HSE06 predicts that a lead-on-indium substitution (Pb$_{\mathrm{In}}$) in hexagonal Y$_3$Rh$_2$AgIn$_3$ (No. 189) (11.1% Pb) has a density of states within about 0.4 eV of the Fermi energy of 0.478 states/eV per atom.

PBEsol gives rhombohedral PdAu$_2$Sn$_3$ (No. 167) a density of states within about 0.4 eV of the Fermi energy of 0.368 states/eV per atom.

r2SCAN predicts that a cobalt-on-nickel substitution (Co$_{\mathrm{Ni}}$) (site 2 of 4) in tetragonal Ni$_9$Si$_2$Sb (No. 123) (5.56% Co) has a density of states within about 0.4 eV of the Fermi energy of 0.637 states/eV per atom.

rVV10 predicts that Zr2TaSe6 (P-1) has a density of states within about 0.4 eV of the Fermi energy of 0.363 states/eV per atom.

HISS gives a neutral Y vacancy in Y6ZrO12 (R-3) (38-atom cell) a density of states within about 0.4 eV of the Fermi energy of 0.452 states/eV per atom.

r2SCAN predicts that monoclinic Sc$_4$As$_2$PSe (No. 10) has a density of states within about 0.4 eV of the Fermi energy of 0.273 states/eV per atom.

r2SCAN gives a nickel-on-iridium substitution (Ni$_{\mathrm{Ir}}$) in tetragonal IrCoPt (No. 107) (1 in 18) a density of states within about 0.4 eV of the Fermi energy of 1.001 states/eV per atom, a spin polarisation of the electronic states near the Fermi level of -1.97 % and a largest local magnetic moment (spin contribution) of 2.121 μ_B.

HSE06 gives hexagonal Ba$_3$Ga$_5$ (No. 194) a density of states within about 0.4 eV of the Fermi energy of 0.342 states/eV per atom.

r2SCAN predicts that a bismuth-on-tin substitution (Bi$_{\mathrm{Sn}}$) (site 2 of 2) in monoclinic CuSn$_2$Sb$_3$ (No. 9) (1 in 12) has a density of states within about 0.4 eV of the Fermi energy of 0.176 states/eV per atom.

r2SCAN predicts that a neutral hafnium antisite on the gallium site (Hf$_{\mathrm{Ga}}$) in trigonal Hf$_{10}$Ga$_6$C (No. 162) (34-atom cell) has a density of states within about 0.4 eV of the Fermi energy of 0.664 states/eV per atom.

HSE06 predicts that orthorhombic SrAuZn (No. 62) has a density of states within about 0.4 eV of the Fermi energy of 0.490 states/eV per atom.

r2SCAN+SOC predicts that a zirconium-on-titanium substitution (Zr$_{\mathrm{Ti}}$) (13-fold site) in tetragonal Ti$_4$MnCu (No. 123) (1 in 16) has a density of states within about 0.4 eV of the Fermi energy of 1.228 states/eV per atom.

BEEF-vdW predicts that Cu substituting for Pt (next to 4 Co and 8 Fe) in Fe4CoPt3 (C2/m) (1 in 12) has a density of states within about 0.4 eV of the Fermi energy of 0.848 states/eV per atom, a spin polarisation of the electronic states near the Fermi level of -54.98 %, a M$_{tot}$ per cell of 55.62 μ_B and a largest local magnetic moment (spin contribution) of 2.892 μ_B.

LDA gives orthorhombic Mg$_2$CdY$_3$PtCu$_2$ (No. 38) a density of states within about 0.4 eV of the Fermi energy of 0.860 states/eV per atom.

r2SCAN+D3(BJ) gives trigonal IrNi$_3$Se$_8$ (No. 164) a density of states within about 0.4 eV of the Fermi energy of 0.392 states/eV per atom.

HSE06 gives a neutral tantalum antisite on the palladium site (Ta$_{\mathrm{Pd}}$) (site 4 of 4) in tetragonal Y$_2$TaPd$_9$ (No. 123) (24-atom cell) a density of states within about 0.4 eV of the Fermi energy of 0.337 states/eV per atom.